Computed values

SiO2/4H-SiC(1-100), C atom (bonded to 1 C at 1.73 Å and 3 Si at 1.90 to 2.00 Å; bonded to the added C; 1.2 Å into the 4H-SiC from the interface) at C on Si's site (charge 0; 2.0 Å into the 4H-SiC from the interface) in a stack by DFT-HSE06 (remark: one small model of the interface) => intrinsic-atomic-orbital (IAO) charge of C (ground state) -0.83 e